Within DFT-r2SCAN, Pt2Al3 (space group P-3m1) (remark: not checked against measurements) is found to have a PDOS_Al-s(EF)/ΣPDOS(EF) of 8 %, an Al p contribution to the projected density of states at the Fermi level of 55 %, a percentage Al d character of the projected density of states at the Fermi level of 1 %, a PDOS_Pt-s(EF)/ΣPDOS(EF) of 4 %, a Pt p contribution to the projected density of states at the Fermi level of 9 % and a percentage Pt d character of the projected density of states at the Fermi level of 24 %.
the bcc Mo Σ13 (510)[001] symmetric tilt grain boundary containing F (preferred interstitial site, areal solute density 1/0.76 nm⁻²) was studied in DFT-r2SCAN (remark: this method missed its lab check), where its impurity segregation energy with respect to the substitutional position in bulk Mo (negative = attractive) equals -2.95 eV.